Calculated properties

Compound  Space group  Functional  Remark  Enthalpy of mixing ΔH_mix from the I41/amd end members TiO2 and SiO2 [meV atom⁻¹]
TiSi3O8  C222  r2SCAN  doubtful: it includes the strain energy of another functional's geometry  57.09